[GGA-PBEsol] TaNb2MoAs8 [Pm]: electronic DOS in a window of about ±0.4 eV centered on the Fermi energy = 0.340 states/eV per atom, mixing energy relative to TaNbAs4 and NbMoAs4 in the P2/m structure = 7.217 meV per atom
[r2SCAN+SOC] Ge8Si5C3 [Cm, monoclinic], As_Si center (site 1 of 5), site fraction 1/15 (remark: doubtful: it includes the strain energy of another functional's geometry): energy of substitution = 0.56 eV
[r²SCAN] WRu2Si [P4/mmm, tetragonal]: unit-cell parameter a = 2.856 Å, cell parameter along the c axis = 6.601 Å, ρ = 12.77 g/cc, average nearest-neighbour interatomic distance = 2.546 Å, minimum atomic pair distance r_min = 2.479 Å
[GGA-PBEsol] (1 1 0) cubic Li2S surface, 8.0 Å thick film: average nearest-neighbour interatomic distance = 2.389 Å, height difference between the highest and lowest nuclei in the film = 5.894 Å, minimum atomic pair distance r_min = 2.371 Å
[r²SCAN] Sn3SiGe4 [Cm, monoclinic]: electronic DOS in a window of about ±0.4 eV centered on the Fermi energy = 0.076 states/eV per atom
[LDA] Ca3Ta3WN7Cl [R3m, rhombohedral], two widely spaced dopants (remark: doubtful: it includes the strain energy of another functional's geometry): E(pair) − E(isolated defects) = 0.061 eV
[HSE06] SrCa2WN4 [Pmn21]: computed max. energy gap near EF = 3.740 eV, computed energy gap between occupied and unoccupied states = 3.740 eV
[GGA-PBEsol] Cs2PtSSe [Imm2, orthorhombic], V_Pt^0 center, 35-atom supercell, referenced to the pure elements: defect formation energy = 2.47 eV
[r²SCAN] Zn3Al [P4/mmm, tetragonal], V_Al^0 center, supercell size: 32 atoms: average outward displacement of the defect's nearest neighbors = -0.058 Å, max. displacement of host atoms = 0.101 Å
[SOGGA] La2LuScO6 [P-6m2], Cl substituting for O (next to 3 Lu), 1 in 24: total magnetic moment per cell = 1 Bohr magnetons, max. atomic spin moment ms = 0.147 Bohr magnetons
[PBEsol+U] Cr2Si2O7 [C2/m, monoclinic], Sn_Cr center, site fraction 1/6 (remark: not the ground state): total magnetic moment per cell = 14 Bohr magnetons, max. atomic spin moment ms = 2.880 Bohr magnetons
[PBEsol+SOC] AlN [F-43m, cubic], Ni_Al center, site fraction 1/27: total magnetic moment per cell = 2.998 Bohr magnetons, max. atomic spin moment ms = 1.609 Bohr magnetons, maximum absolute m_orb over all atomic sites = 0.122 Bohr magnetons